{"compound": "LaLuO3", "space_group": "P21/m", "method": "PBEsol", "me* [mₑ]": 1.32}
{"compound": "HgSbSe3", "system": "nanosheet", "method": "PBEsol+D3", "me* [mₑ]": 0.14}
{"compound": "1T-HfS2", "space_group": "P-3m1", "system": "nanosheet, 1 monolayer", "method": "r2SCAN", "me* [mₑ]": 0.45}
{"compound": "Cs4NaAgTa2S8", "space_group": "F222", "method": "PBE", "me* [mₑ]": 1.64}
{"compound": "Li4GeS2O2", "space_group": "Cmcm", "method": "PBE", "remark": "doubtful", "me* [mₑ]": 0.75}
{"compound": "Y2Sc2InN5", "space_group": "I4mm", "method": "PBEsol", "remark": "doubtful: the gap is so narrow that the bands may be inverted", "me* [mₑ]": 0.20}
{"compound": "rhombohedral LaAlO3", "method": "BLYP", "me* [mₑ]": 0.90}
{"compound": "double perovskite K2AgSbCl6", "method": "r2SCAN", "me* [mₑ]": 0.36}
{"compound": "ScGaAl2O6", "space_group": "R3", "method": "PBE", "me* [mₑ]": 0.44}
{"compound": "In3Al2GaS2Se4", "space_group": "Cm", "method": "PBE+D3(BJ)", "me* [mₑ]": 0.16}
{"compound": "HfZrN2Cl2", "space_group": "C2/m", "method": "rev-vdW-DF2", "me* [mₑ]": 0.90}
{"compound": "CdZnAl2Ga2O8", "space_group": "C2/m", "method": "PBE", "me* [mₑ]": 0.26}
{"compound": "Hf3ZrSSe7", "space_group": "Cm", "method": "PBE+D3(BJ)", "remark": "doubtful: the gap is so narrow that the bands may be inverted", "me* [mₑ]": 0.42}
{"compound": "ordered In0.25Ga0.75P", "space_group": "Cm", "method": "GLLB-SC", "me* [mₑ]": 0.15}
{"compound": "Mg5ZnS2Se3Te", "space_group": "Pm", "method": "LDA", "me* [mₑ]": 0.17}
{"compound": "Sr4Ca4SnGe3", "space_group": "Pm", "method": "PBEsol", "me* [mₑ]": 0.21}